DFT results

r2SCAN gives Si substituting for Bi (site 2 of 2) in LaScBi2O6 (space group R3) (1 in 6) (remark: doubtful: the cells may differ in a second way, such as a distortion that only some of them made, so their differences needn't come from the stated change) a substitution energy E_sub of -3.75 eV.
PBEsol predicts that Ta3Nb2Se4 (space group Cm) has a cell volume per atom of 18.2 Å^3/atom.
r2SCAN predicts that the (11-20) surface of TaNb2VC2 (space group P3m1) (6.1 Å film) has an average nearest-neighbor distance of 2.060 Å, a distance between the top and bottom atomic planes of the slab of 4.560 Å and a smallest interatomic separation of 1.923 Å.
r²SCAN+rVV10 gives Na2PbMnBr6 (space group R3, No. 146) a maximum site-projected spin moment of 4.611 μ_B.